vdW-DF run on layered LiMoO2 (10-10) (R-3m, #166), 6.4 Å thick layer finished: E_vac − EF = 3.58 eV
r2SCAN run on HfAgZn (11-20) (P-6m2, #187), 9.0 Å thick layer finished: E_vac − EF = 4.51 eV
r2SCAN run on Mo2GaB (11-20) (P6_3/mmc, #194), 7.7 Å thick layer finished: E_vac − EF = 4.08 eV
r2SCAN run on Mn2Zn5, slab model of the (001) surface, t_film ≈ 10 Å, surface ∥ parent {11-23}_hex (remark: not the ground state; doubtful) finished: E_vac − EF = 3.88 eV